DFT results

When the (Sb_Si + Te_Si) complex in Si (spin state with total moment 0 μB for defect charge +1 and 1 μB for defect charge 0) is calculated with r2SCAN (remark: it has rearranged away from the named sites; depends on the cell's size; this method missed its lab check), the (+/0) defect level above the top of the valence band is 0.71 eV and the donor ionization energy (+/0) is 0.07 eV. When Pt_i in zircon (ZrSiO4) is calculated with r2SCAN with HSE06 band edges (remark: a lower state may be missing; spin-orbit coupling matters here, and is left out; less sure for a partly filled d or f shell; a charge may not be stable; the host's gap may be too narrow), the (2+/+) defect level above the top of the valence band is 2.86 eV, the (2+/+) defect level below the bottom of the conduction band is 3.59 eV, the (+/0) defect level above the top of the valence band is 2.92 eV and the donor ionization energy (+/0) is 3.53 eV. When the (V_O + V_O) complex in alpha-quartz SiO2 (P3221) (spin state with total moment 0 μB for defect charge +2 and 1 μB for defect charge +1) is calculated with HSE06 (remark: one charge is never the lowest (negative U); an unsure charge correction), the (2+/+) defect level above the top of the valence band is 3.59 eV and the (2+/+) defect level below the bottom of the conduction band is 4.24 eV. When Pd_Cd in cubic ordered Mg0.75Cd0.25Te (P-43m) (chemically ordered alloy) is calculated with r2SCAN+rVV10 with HSE06 band edges (remark: spin-orbit coupling matters here, and is left out; less sure for a partly filled d or f shell; the host's gap may be too narrow), the (+/0) defect level above the top of the valence band is 0.55 eV, the donor ionization energy (+/0) is 2.20 eV, the acceptor ionization energy (0/-) is 1.43 eV, the (0/-) defect level below the bottom of the conduction band is 1.33 eV, the (-/2-) defect level above the top of the valence band is 2.41 eV and the (-/2-) defect level below the bottom of the conduction band is 0.34 eV.